DFT results

Within rVV10, a two-dimensional (2D) nanosheet of Nb1 S3 Se1 W1 (Pm) (1-layer slab) is found to have an E_f of -0.83 eV per atom.
Within MACE-MPA-0 (machine-learned potential), Mo1 Ta1 W4 (P21/m) is found to have a wavenumber of the lowest-lying optical phonon at the Brillouin zone centre (negative if imaginary) of 112.2 cm-1.
A (110) thin film of Cr2 Mg2 O7 (roughly 15 angstroms thick, using the ordered phase's crystallographic axes, outermost oxygen atoms replaced by sulfur) was studied in DFT (r2SCAN), where its maximum site-projected spin moment equals 1.478 μB.
As2 Ba1 O8 Ti1 (P-3) was studied in SevenNet-l3i5 (machine-learned potential), where its volume equals 15.2 Å3/atom.
Ni1 Pt2 Ta1 (Pmmn) was studied in DFT (r2SCAN), where its DOS within ~0.4 eV of EF equals 0.529 states/eV per atom.
Within hybrid DFT (HSE06), Ca1 P2 Ru2 (I4/mmm) is found to have a DOS within ~0.4 eV of EF of 0.221 states/eV per atom.
Within DFT (r2SCAN), a P atom occupying an O lattice site (P_O) (4-fold site) in orthorhombic perovskite LaScO3 (on 1 of 24 sublattice sites) is found to have a substitution energy E_sub of 7.86 eV.
Within HISS, Se substituting for Nb in Sr2AlNbO6 (Fm-3m) (1 in 4) is found to have a calculated energy separation between the highest filled and lowest empty states of 1.479 eV, a total magnetization of the cell of 1 μB and a maximum site-projected spin moment of 0.191 μB.
Within DFT (r2SCAN), La1 Lu4 S12 Sc3 (Pm) is found to have an average nearest-neighbor distance around La (CN = 6) of 2.923 angstrom and an average nearest-neighbor distance around Sc (CN = 6) of 2.725 angstrom.
Within r²SCAN+SOC, a neutral Zr vacancy defect (v_Zr) in a sheet of Te3 Zr1 (supercell of 32 atoms, under tellurium-rich conditions) (remark: doubtful: it includes the strain energy of another functional's geometry) is found to have a defect formation energy of 1.44 eV.
Within SOGGA11, a C atom occupying a N lattice site (C_N) in N4 Y1 Zr4 (I4/m) (on 1 of 16 sublattice sites) is found to have a DOS within ~0.4 eV of EF of 0.344 states/eV per atom.
Within DFT-PBEsol, an As atom occupying a P lattice site (As_P) in Cd1 P1 Pd5 (P4/mmm) (on 1 of 4 sublattice sites) is found to have a DOS within ~0.4 eV of EF of 0.426 states/eV per atom.